Computed values

compound, case, theory, remark, molar sublimation enthalpy Δ_subH_m(298 K) [kJ mol⁻¹]
"solid Cu(C7H11N2)(C6H12) (C7H11N2 has SMILES CC([NH-])=CC1=NCCC1, C6H12 has SMILES C=CC(C)(C)C)", "molecular solid, space group P212121, 4 formula units in the primitive cell", rev-vdW-DF2, this method missed its lab check on differences between like compounds; this functional's sublimation energies depend on the pseudopotentials, 109.4
solid Li2(diglyme)(hfac)2(H2O), "molecular crystal, space group P-1, 2 formula units per primitive cell, an ordered model of a disordered crystal", PBE0-D4//rev-vdW-DF2, the same calculation in rev-vdW-DF2 missed its lab check on differences between like compounds, 143.4
sublimation Ga2(C7H10F6NO2)2(Me)4(s) → Ga2(C7H10F6NO2)2(Me)4(g) (C7H10F6NO2 has SMILES COCCNCC([O-])(C(F)(F)F)C(F)(F)F), "hypothetical P21/c molecular crystal with 2 formula units in the primitive cell, packing taken from the In analog", r2SCAN-D4//rev-vdW-DF2, "the same calculation in rev-vdW-DF2 missed its lab check on differences between like compounds; the molecule's bonds changed as the crystal relaxed, so its structure may be wrong; the molecule's bonding changes as it leaves the crystal", 150.2
sublimation In2(mmp)2(Me)4(s) → In2(mmp)2(Me)4(g), "P21/c phase, molecular solid, 2 formula units in each primitive cell", rev-vdW-DF2, this method missed its lab check on differences between like compounds; this functional's sublimation energies depend on the pseudopotentials, 116.4
sublimation 1/3 Sn3(Me)6S3(s) → SnC2H6S(g), "P21/c phase, molecular solid, 8 formula units in each primitive cell", PBE0-D4//rev-vdW-DF2, the same calculation in rev-vdW-DF2 missed its lab check on differences between like compounds, 220.3
solid Pb(C6H12NS2)2 (C6H12NS2 has SMILES CCN(C(=S)[S-])C(C)C), "C2/c phase, molecular solid, 2 formula units in each primitive cell", r2SCAN-D4//rev-vdW-DF2, the same calculation in rev-vdW-DF2 missed its lab check on differences between like compounds, 152.6